Computed values

With mBEEF, we obtain for ZnPb₄SeTe₄ in R3m, #160 (remark: doubtful: it includes the strain energy of another functional's geometry) an energy of formation of -0.34 eV/atom.

With DFT-HSE06, we obtain for SnAl₈ in I4/mmm, #139 a bulk modulus of 74 GPa.

With PBEsol+DMFT, we obtain for FeNb₆Sb₂ in P6̄2m, #189 (using the Zr₆FeSb₂ cell parameters) a largest lasting moment of a d shell in the paramagnet of 0.302 μB, a largest instantaneous moment of a d shell of 1.867 μB and a mass enhancement of the quasiparticles of 1.208.

With DFT-PBEsol, we obtain for 33R-carborundum in R3m, #160 (-2.4% (101̄0) biaxial strain) a hole mass (harmonic mean over directions) of 0.597 m_e, an energy relative to the unstrained cell of 21.32 meV/atom and a mean in-plane stress, positive in tension of -14.15 GPa. Measurements on unstrained SiC (4H, P63mc) find a hole mass of 1 m_e (density-of-states).